At the DFT (PBEsol) level, Sc5AsSe4 [Immm] shows a bulk modulus of 91 GPa.
At the DFT (r2SCAN) level, the (0001) surface of rhombohedral RbAg₄Sb₂ [#166] shows an E_vac − EF of 1.41 eV.